Computed values

Task: estimate the HSE06 result for Ti2TaNbC3 (space group R3m) (remark: doubtful: it includes the strain energy of another functional's geometry).
Answer: E<sub>form</sub> -0.82 eV per atom

Q: What does WC give for CaInF<sub>6</sub>(001) (space group Fm-3m) (t<sub>film</sub> = 17.2 Å)?
A: The D(E) averaged from about 0.2 eV below to about 0.2 eV above E<sub>F</sub> is 1.940 states/eV per atom.

Task: estimate the r2SCAN+SOC result for LaYAsSb(11-20) (space group R3m) (t<sub>film</sub> = 10.8 Å) (remark: doubtful: it includes the strain energy of another functional's geometry).
Answer: surface energy per unit area 1.17 J m⁻²

Q: What does HSE06 give for CoAg<sub>2</sub>Cu<sub>3</sub>(10-10) (space group P-3m1) (t<sub>film</sub> = 4.6 Å)?
A: The calculated bandgap energy is 0.00 eV.

Q: What does PBEsol give for ScCu3Ag2 (space group R3m) (remark: doubtful: the cell and its end members may not have kept one structure)?
A: The ScCu<sub>5</sub>–ScAg<sub>5</sub> mixing energy (F-43m endmembers as reference) is -27.24 meV atom⁻¹.

Q: What does r2SCAN give for a neutral Cr vacancy (V<sub>Cr</sub>) (next to 4 C and 2 N) in CrTiCN (space group P-1) (32-atom supercell, elemental reference states) (remark: doubtful: it includes the strain energy of another functional's geometry)?
A: The formation enthalpy is 4.04 eV.

Q: What does r2SCAN give for a neutral La vacancy (V<sub>La</sub>) in LaZnAl<sub>2</sub>Si (space group I4mm) (simulation box of 25 atoms)?
A: The D(E) averaged from about 0.4 eV below to about 0.4 eV above E<sub>F</sub> is 0.391 states/eV per atom.

Q: What does PBEsol give for Sr2PdNi3As4 (space group P-4m2)?
A: The D(E) averaged from about 0.4 eV below to about 0.4 eV above E<sub>F</sub> is 0.589 states/eV per atom, the VRH shear modulus G is 46.22 GPa, the VRH-averaged elastic modulus E is 121.0 GPa, the elastic modulus C<sub>11</sub> is 159.1 GPa, the elastic modulus C<sub>12</sub> is 69.43 GPa and the elastic modulus C<sub>13</sub> is 81.30 GPa.

Task: estimate the r2SCAN result for La8Au6LiCu (space group Fmm2).
Answer: cell volume per atom 27.5 Å^3/atom

Task: estimate the r2SCAN result for Ba<sub>5</sub>Ca(101) (space group P4/mmm) (t<sub>film</sub> = 13.7 Å).
Answer: D(E) averaged from about 0.2 eV below to about 0.2 eV above E<sub>F</sub> 1.523 states/eV per atom

Q: What does r2SCAN give for Ta substituting for Zr (site 1 of 2) in HfZr4C5 (space group C2/m) (1 in 12)?
A: The a-axis lattice constant is 5.729 Å, the lattice constant b is 3.308 Å, the cell length c is 13.64 Å, the average nearest-neighbor distance at the 6-coordinate dopant site is 2.278 Å and the per-atom volume change ΔV/V<sub>0</sub> is -1.191 %.

Q: What does r2SCAN give for a Zr dopant on a Ta site (Zr<sub>Ta</sub>) in Ti<sub>3</sub>TaIn<sub>2</sub>C<sub>2</sub> (space group P3m1) (1 of 4 replaced)?
A: The substitutional energy is -0.36 eV.

Q: What does PBEsol give for a neutral Mo vacancy (V<sub>Mo</sub>) in WMoCrC<sub>3</sub> (space group P3m1) (simulation box of 24 atoms) (remark: doubtful: the average over energy may be far from the value at the Fermi level itself, and can even change the other way)?
A: The D(E) averaged from about 0.4 eV below to about 0.4 eV above E<sub>F</sub> is 0.319 states/eV per atom.

Task: estimate the r2SCAN result for the (010) surface of PbSnSSe (space group Cm) (18.8 Å film).
Answer: surface energy per unit area 0.25 J m⁻²

Q: What does BEEF-vdW give for Pb substituting for Si in Mg2LaSi2 (space group P4/mmm) (1 in 16) (remark: doubtful: it includes the strain energy of another functional's geometry)?
A: The substitutional energy is 1.19 eV.

Q: What does PBEsol give for CuAl<sub>4</sub> (space group I4/mmm)?
A: The calculated bandgap energy is 0.00 eV.